hybrid DFT (HSE06) predicts that a TiN(001)/a-HfO$_2$/TiN(001) stack with 5.2 × 10¹⁴ cm⁻² of additional O (the stack's interface 1) (remark: one small model of the interface; this method failed its lab check) has an oxide conduction band minimum relative to the Fermi level of 2.78 eV.